DFT results

Within r²SCAN, the KLi$_2$As(11$\bar{2}$0) surface in R$\bar{3}$m, rhombohedral (d$_{slab}$ = 11.0 Å) is found to have a computed E$_{gap}$ of 0.84 eV.

Within HSE06, $\mathrm{Cd_{Sn}}$ (site 5 of 5) in Y$_2$Rh$_3$Sn$_5$ in P2$_1$, monoclinic (1-in-20 replacement) is found to have a substitutional energy of 1.19 eV.